Simulation summary

We ran PBE+D3(BJ) on tetragonal ordered Mg₀.₅Hg₀.₅I₂ [P-4m2] (under biaxial strain of -1.5% in the (001) plane) and found that its lattice parameter a is 4.289 Å, its c-axis lattice parameter is 12.85 Å, its calculated density is 5.145 g/cc, its mean nearest-neighbour (NN) spacing is 2.783 Å, its shortest I nearest-neighbour distance is 2.738 Å and its maximum distance from I to its first-shell neighbors is 2.828 Å.